First-principles data

step AlH(CH₃)₂I* + Cu* -> AlH(CH₃)I* + Cu(CH₃)* over Al/Cu-terminated θ CuAl₂(101); harmonic transition-state theory on rev-vdW-DF2 (remark: this method missed its lab check on barriers; the barrier may be far too high, as the path may not begin at the reactant's lowest pose; only an estimate, as no saddle converged; further bonds break past the saddle); log10 of the reverse rate constant in s⁻¹ at 300 °C, per site at unit coverages 6.2
reaction Si₂H₆* → SiH₃SiH₂* + H* on Ru/Si-terminated CsCl-type RuSi(110) precovered with 14.4 Si per nm², 0.97 nm² cell; harmonic transition-state theory on r2SCAN+rVV10//rev-vdW-DF2 (remark: the same calculation in rev-vdW-DF2 missed its lab check on clean surfaces' barriers; the surface itself rearranges); log10 of the reverse rate constant in s⁻¹ at 300 °C, per site at unit coverages 3.8